Simulation summary

compound & space group & system & functional & remark & result \\
\hline
antifluorite Na$_{2}$Se & - & neutral Na vacancy, 24 atoms per supercell & HSE & - & computed largest spacing between adjacent energy levels near the Fermi level 2.767 eV; total magnetization of the cell 1 μB; maximum site-projected spin moment 0.147 μB \\
V$_{4}$Mo$_{3}$ & R-3m & neutral vanadium vacancy (site 1 of 2), supercell size: 28 atoms, chemical potential limit: V-rich & HSE & doubtful: it includes the strain energy of another functional's geometry & defect formation enthalpy ΔH$_{f}$ 3.7 eV \\
BaPdP(100) surface & I4$_{1}$md & 10.9 Å thick film & TM & - & work function 3.0 eV \\
As$_{2}$Te$_{3}$ & P-1 & Bi substitutional on As (3-fold site), substitution level 1/20 & rVV10 & - & substitution energy E$_{sub}$ -0.4 eV \\
ordered Zr$_{0.5}$Ti$_{0.5}$SeTe & Pm & - & rVV10 & - & density of states within about 0.4 eV of the Fermi energy 0.440 states/eV per atom \\
Cu3AsS4 & P-43m & Ir substituting for Cu, 1 in 12 & HSE12 & - & density of states within about 0.4 eV of the Fermi energy 0.133 states/eV per atom \\
Bi$_{2}$Sn$_{3}$As$_{6}$ & Cm & Pb substitutional on Sn (site 3 of 3), substitution level 1/9 & SOGGA & - & density of states within about 0.4 eV of the Fermi energy 0.290 states/eV per atom \\
Zr$_{2}$WTi$_{2}$C$_{5}$ & R3m & Hf substitutional on Zr (site 1 of 2), substitution level 1/8 & HSE & - & density of states within about 0.4 eV of the Fermi energy 0.178 states/eV per atom \\